First-principles data

RbGdS2 (rubidium gadolinium sulfide) [R-3m], (11-20) slab, 8.1 Å thin film
functional: DFT (PBEsol)
net magnetization: 1.75 μ_B/atom

Cd3SSe2 [I-4m2], neutral cadmium vacancy (V_Cd) (next to 4 Se), calculated in a cell of 30 atoms
functional: DFT (r2SCAN)
remark: doubtful: the moment doesn't fit the electron count, so bands are partly filled on this k-mesh
calculated largest spacing between adjacent energy levels near the Fermi level: 1.193 eV
calculated energy separation between the highest filled and lowest empty states: 0.000 eV

CdHgSTe [P3m1]
functional: SevenNet-l3i5 (machine-learned potential)
second-order elastic constant C44: 10.06 GPa
Poisson's ratio from the Hill-averaged bulk and shear moduli: 0.371
longitudinal wave speed cL in a polycrystal: 2.861 km/s
S-wave velocity of the polycrystalline material: 1.296 km/s
elastic-constant Debye temperature TD: 137.8 K

TiPS3 [R-3], freestanding sheet, 3 layers thick
functional: DFT (LDA)
remark: doubtful: it includes the strain energy of another functional's geometry
cleavage energy Ecl: 0.35 J/m^2